Computed values

PBEsol on r²SCAN+rVV10 geometries gives a wurtzite-structured Ga0.67Sc0.33N(0001) thin film with rhenium (0001) top and bottom electrodes shorted together (8 cation layers thick, ordered alloy with zigzag minority-cation chains, hcp Re strained to match the film, single domain) (remark: the same calculation in HSE06 missed its lab check; an interface reacted) an electron barrier (interface that the polarization points away from) of 1.31 eV, an electron barrier (interface that the polarization points toward) of 1.44 eV, a hole barrier (interface that the polarization points away from) of 1.69 eV and a hole barrier (interface that the polarization points toward) of 1.56 eV. rev-vdW-DF2 gives the band of the Si-O stretch of OH bonded to Si (mixed with the bend of OH bonded to Si; motion of the slab's own bonds; the lower in wavenumber of 2 such; one mode per cell) at the reacting site before the step Zr-O-H* + Hf(NMe2)4 → Zr-O-Hf(NMe2)3* + HNMe2 (earlier: ZrCl4 binds at O-H and loses Cl as HCl, then H2O replaces the grafted group's Cl with OH, releasing HCl (three times)) on α-cristobalite SiO2(101) surface with 4.9 single silanol groups per nm² (1.6 nm² supercell) a mean length of the stretching bonds of 1.628 Å. r²SCAN+rVV10 gives the reaction N-H* + Ge(OMe)4 → N-Ge(OMe)3* + MeOH (first ligand exchange) on (0001) face of β-Si3N4 bearing 6.0 NH2 and 6.0 NH per 100 Å² (1.50 nm² surface cell) (remark: this method missed its lab check on barriers) an activation barrier (from the adsorbed state) of 0.61 eV, a transition-state energy (relative to the separated reactants) of -0.28 eV, a reverse barrier (from the adsorbed products) of 0.48 eV and an overall barrier (largest rise from any state to a later one, desorption included) of 0.61 eV. DD-RSH-CAM predicts that a nickel interstitial defect in quartz-type germanium dioxide has a distance from the Ni atom to its nearest neighbour, O (charge +4) of 1.98 Å, a distance from the Ni atom to its nearest neighbour, O (charge +3) of 2.05 Å, a distance from the Ni atom to its nearest neighbour, O (charge +2) of 1.99 Å, a distance from the Ni atom to its nearest neighbour, O (charge +1) of 2.07 Å, a distance from the Ni atom to its nearest neighbour, O (charge 0) of 1.90 Å and a distance from the Ni atom to its nearest neighbour, O (charge -1) of 2.04 Å.